First-principles data

Within r2SCAN, the point defect In_i in cuprite (cuprous oxide) (in the lowest-energy configuration along its migration path) (remark: a rival form or path lies close; not checked against measurements) is found to have a lowest principal value of the elastic dipole (positive if it expands the crystal) (charge +1, Fermi level at the valence band top) of 16.2 eV, a middle principal value of the elastic dipole (positive if it expands the crystal) (charge +1, Fermi level at the valence band top) of 17.5 eV and a highest principal value of the elastic dipole (positive if it expands the crystal) (charge +1, Fermi level at the valence band top) of 19.4 eV.